Simulation summary

At the DFT-PBEsol level, Hf2W3Pt in R-3m (remark: without LO-TO splitting) shows a highest phonon wavenumber at q = 0 (without LO–TO splitting) of 259 1/cm.
According to DFT-r2SCAN, NaK2I3 in #139 has a lowest ω_opt(Γ) (< 0 if imaginary) of 28.27 1/cm, a relative permittivity ε_r (electronic contribution, averaged over directions) of 2.849, a directionally averaged long-wavelength refractive index of 1.688 and an extraordinary minus ordinary refractive index of -0.002.
According to optPBE-vdW, HfTi2S6 in #162 has a formation energy per atom of -1.6 eV/atom.
According to rVV10, Te2Se in #186 (6 GPa) (remark: doubtful: the gap is so narrow that the bands may be crossed or inverted) has a calculated energy band gap of 0.1 eV.
According to BEEF-vdW, Sn3NbGa2N2 in #156 has a V/N of 20 Å³/atom.
At the DFT-PBEsol level, ZrTiAg2Cu2In2 in P-4m2 shows a V/N of 17 Å³/atom.
At the DFT-PBEsol level, CdPtF6 in R-3 (remark: without LO-TO splitting) shows a highest phonon wavenumber at q = 0 (without LO–TO splitting) of 599 1/cm.
At the MACE-MPA-0 (machine-learned potential) level, In3AlSe6 in R3 (remark: without LO-TO splitting) shows a highest phonon wavenumber at q = 0 (without LO–TO splitting) of 223 1/cm.
According to DFT-PBEsol, CaZnGeSe4 in #82 (remark: without LO-TO splitting) has a highest phonon wavenumber at q = 0 (without LO–TO splitting) of 284 1/cm.
At the MACE-MPA-0 (machine-learned potential) level, RbBa2SbO in #123 shows a Voigt–Reuss–Hill shear modulus of 21.40 GPa, an isotropic Young's modulus in the Voigt–Reuss–Hill (VRH) scheme of 54.02 GPa, an elastic stiffness c11 of 73.15 GPa, an elastic stiffness c12 of 28.33 GPa, an elastic stiffness c13 of 16.60 GPa and an elastic stiffness c33 of 72.34 GPa.
At the DFT-PBEsol level, LuTi2Mn3 in #123 shows a formation energy per atom of -0.1 eV/atom.
According to DFT-HSE06, NbCr2Si in #40 (remark: doubtful: it includes the strain energy of another functional's geometry) has a formation energy per atom of 0.2 eV/atom.
At the DD-r²SCANH level, NaLiSe in #129 shows a calculated min. direct gap of 4.360 eV.
According to PET-OMAD-S (machine-learned potential), YInSe2 in #166 has an elastic stiffness c44 of 25.46 GPa, a Poisson's ratio from the Hill-averaged bulk and shear moduli of 0.260, a longitudinal sound velocity v_l (polycrystalline) of 3.565 km/s, a transverse wave speed c_T in a polycrystalline solid of 2.032 km/s and a Debye temperature from elastic wave velocities of 223.4 K.
According to DFT-r2SCAN, Ca2VO3 in #71 has a net magnetic moment μ of 0.0 Bohr magnetons per atom.
According to DFT-r2SCAN, pyrargyrite Ag3SbS3 has a calculated min. direct gap of 1.743 eV.
At the DFT-PBEsol level, ordered V2In0.5Ga0.5C in #187 shows a near-Fermi-level density of states (DOS, window half-width ≈ 0.2 eV) of 0.587 states/eV per atom, a Voigt–Reuss–Hill shear modulus of 124.3 GPa, an isotropic Young's modulus in the Voigt–Reuss–Hill (VRH) scheme of 303.0 GPa, an elastic stiffness c11 of 345.1 GPa, an elastic stiffness c12 of 84.26 GPa and an elastic stiffness c13 of 113.0 GPa.
According to DFT-PBEsol, Rb2YScSe3S in Pm has a K_0 of 43 GPa.
According to DFT-PBEsol, CsNbOBrCl3 in #1 has a Voigt–Reuss–Hill shear modulus of 6.44 GPa, an isotropic Young's modulus in the Voigt–Reuss–Hill (VRH) scheme of 15.38 GPa, a Poisson's ratio from the Hill-averaged bulk and shear moduli of 0.195, a longitudinal sound velocity v_l (polycrystalline) of 2.185 km/s and a transverse wave speed c_T in a polycrystalline solid of 1.346 km/s.
At the MACE-MPA-0 (machine-learned potential) level, MnHgSe2 in #166 (remark: without LO-TO splitting) shows a highest phonon wavenumber at q = 0 (without LO–TO splitting) of 266 1/cm.
According to DFT-HSE06, LaTi2Zn in #99 has a K_0 of 76 GPa.
At the mBJ level, BaTa2O6 in #162 (ε_biax = +1.6% in the (0001) plane) shows a calculated min. direct gap of 5.568 eV. Measurements on unstrained BaTa2O6 (tetragonal, P4/mbm) find a band gap of 3.8 eV.
At the DFT-HSE06 level, Mg3Zn2O5 in C2/m (-1.5% biaxial strain in the (010) plane) shows an a of 9.780 Å, a lattice constant b of 3.021 Å, a c-axis length of 7.215 Å, a density ρ of 5.079 g/cc, a mean NN distance of 2.076 Å and a shortest bond length from Mg to its first coordination sphere of 2.065 Å.
According to SCAN, Sc4Au6CuPd in I4mm has a near-Fermi-level density of states (DOS, window half-width ≈ 0.4 eV) of 0.366 states/eV per atom.